Calculated properties

revPBE+D3 run on tetragonal ordered Al0.5Ga0.5P [P-4m2] (remark: doubtful: it includes the strain energy of another functional's geometry) finished: AlP–GaP mixing energy (F-43m endmembers as reference) = 1.858 meV per atom